DFT results

| Compound | Symmetry | Method | net magnetic moment μ [Bohr magnetons per atom] |
|---|---|---|---|
| CdInGeAsSeCl2 | P3m1 | r²SCAN | 0.0 |
| K2NiZn6 | P321 | r²SCAN | 0.0 |
| KBaHfTaO6 | P4/nmm | r²SCAN | 0.0 |
| CdZnNi2Pt2O8 | C2221 | r2SCAN+U | 0.0 |